Simulation summary

NbTi5CN5 (P3m1), neutral Ti vacancy (site 5 of 5), 48-atom host supercell, chemical potentials taken from the elemental phases | DFT-r2SCAN | energy of formation 3.04 eV